First-principles data

With GGA-PBEsol, we obtain for the (101) surface of HfTaO4 (P4/mmm) (11.5 Å film) a surface energy of 1.02 J/m2.
With MACE-MPA-0 (machine-learned potential), we obtain for the (001) ZnAl₂ surface (Immm) (thickness t = 16.9 Å) a surface energy of 0.83 J/m2.
With GGA-PBE, we obtain for the (110) zinc-blende indium monoantimonide surface (thickness t = 11.7 Å) a surface energy of 0.36 J/m2.
Calculations on the (11-20) surface of InGaAsSb (R3m) (8.8 Å film) with GGA-PBE yield a surface energy of 0.28 J/m2.
With WC, we obtain for the (001) Hf₃C₂N surface (I4/mmm) (thickness t = 20.6 Å) (remark: doubtful: it includes the strain energy of another functional's geometry) a surface energy of 1.99 J/m2.
Calculations on the (11-20) surface of In2Ga2AlAs5 (R3m) (6.3 Å film) with PET-MAD-S 1.6 (machine-learned potential) yield a surface energy of 0.67 J/m2.
Calculations on the (10-10) surface of Ba2TiNbS6 (P-3m1) (5.8 Å film) with GGA-PBEsol yield a surface energy of 0.31 J/m2.
With PBE+D3(BJ), we obtain for the (010) surface of Al2InGa2P3As2 (Cm) (8.0 Å film) (remark: doubtful: it includes the strain energy of another functional's geometry) a surface energy of 0.93 J/m2.
Calculations on the (100) lutetium nickel borocarbide surface (I4/mmm) (thickness t = 6.8 Å) with GGA-PBEsol (remark: doubtful: it includes the strain energy of another functional's geometry) yield a surface energy of 2.79 J/m2.
With GGA-PBE, we obtain for the (010) MoAg surface (P2₁/m) (thickness t = 12.3 Å) (remark: doubtful: it includes the strain energy of another functional's geometry) a surface energy of 1.72 J/m2.
With DFT-LDA, we obtain for the (110) rock-salt lead monoselenide surface (thickness t = 17.4 Å) a surface energy of 0.51 J/m2.
With GGA-PBE, we obtain for the (001) TaP₄ surface (C2/c) (thickness t = 11.1 Å) (remark: doubtful: it includes the strain energy of another functional's geometry) a surface energy of 0.99 J/m2.
Calculations on the (112̄0) CsNaCl₂ surface (R3̄m) (thickness t = 6.7 Å) with SCAN (remark: doubtful: it includes the strain energy of another functional's geometry) yield a surface energy of 0.21 J/m2.
With PET-OMat-S (machine-learned potential), we obtain for the (112̄0) Ga₄AlP₅ surface (R3m) (thickness t = 5.7 Å) a surface energy of 0.82 J/m2.
With revPBE+D3(BJ), we obtain for the (101̄0) Cu₂InGaO₄ surface (P3̄m1) (thickness t = 13.6 Å) (remark: doubtful: it includes the strain energy of another functional's geometry) a surface energy of 1.05 J/m2.
With PBEsol+U, we obtain for the (010) chromous fluoride surface (P2₁/c) (thickness t = 11.6 Å) (remark: doubtful: it includes the strain energy of another functional's geometry) a surface energy of 1.00 J/m2.
Calculations on the (11-20) surface of HfZrCN (R3m) (4.9 Å film) with r²SCAN (remark: doubtful: it includes the strain energy of another functional's geometry) yield a surface energy of 3.46 J/m2.
Calculations on the (010) surface of NbIrSi (Pnma) (7.6 Å film) with GGA-PBEsol yield a surface energy of 3.15 J/m2.
Calculations on the (0001) surface of Sc2O3 (R-3c) (9.4 Å film) with GGA-PBE yield a surface energy of 1.22 J/m2.
Calculations on the (100) CoPd surface (C2/m) (thickness t = 13.1 Å) with MEAM (force field) yield a surface energy of 1.83 J/m2.
With GGA-PBE, we obtain for the (110) Co₂FeAl surface (P4/mmm) (thickness t = 8.1 Å) a surface energy of 2.16 J/m2.
Calculations on the (0001) Pt₂Al₃ surface (P3̄m1) (thickness t = 10.5 Å) with PET-OMat-S (machine-learned potential) yield a surface energy of 1.36 J/m2.
With DFT-LDA, we obtain for the (001) TiMo₂ surface (Fmmm) (thickness t = 19.7 Å) (remark: doubtful: it includes the strain energy of another functional's geometry) a surface energy of 3.12 J/m2.
Calculations on the (001) Ruddlesden-Popper Ba₂RuO₄ surface (thickness t = 13.6 Å) with MACE-MPA-0 (machine-learned potential) yield a surface energy of 0.33 J/m2.